{"compound": "Hf4SSe4Te3", "space_group": "P1", "system": "neutral Hf vacancy (V_Hf) (next to 2 S and 4 Se), 24-atom supercell", "method": "MGGAC", "remark": "doubtful: the cell, or its vacuum, may be too small for this result", "density of states within about 0.4 eV of the Fermi level [states/eV per atom]": 0.326}
{"compound": "Ti10Si7", "space_group": "P-31m", "method": "r2SCAN", "lattice constant a [Å]": 7.556, "lattice constant c [Å]": 5.214}
{"compound": "SrSbAsO6", "space_group": "P312", "method": "r2SCAN", "mean electron mass [electron masses]": 0.43}
{"compound": "Na2IrO4", "space_group": "C2/m", "system": "(001) surface plane, 5.2 Å slab", "method": "PBEsol", "net moment [μB per atom]": 0.14}
{"compound": "Ru3Pt2Ni", "space_group": "P3m1", "system": "(11-20) surface plane, 5.4 Å slab", "method": "r2SCAN", "work function [eV]": 4.80}
{"compound": "TaMn4Cd", "space_group": "F-43m", "method": "vdW-DF-cx", "net moment [μB per atom]": 0.36}
{"compound": "AgCu2Zn3", "space_group": "P4/mmm", "system": "neutral antisite Ag on the Zn sublattice (Ag_Zn) (14-fold site), 24-atom supercell", "method": "PBEsol", "remark": "doubtful", "density of states within about 0.4 eV of the Fermi level [states/eV per atom]": 0.246}
{"compound": "Sc5RuAu4", "space_group": "P4/mmm", "method": "r2SCAN", "density of states within about 0.4 eV of the Fermi level [states/eV per atom]": 0.625}